Calculations on the (0001) facet of trigonal Ca9Pd [P-31m] with RPBE yield a RPBE-calculated hydrogen adsorption energy ΔE_H* of -0.63 eV, an OH adsorption energy (RPBE) of -2.24 eV and a relative adsorption energy Ead(H) − Ead(OH) at the RPBE level of 1.62 eV.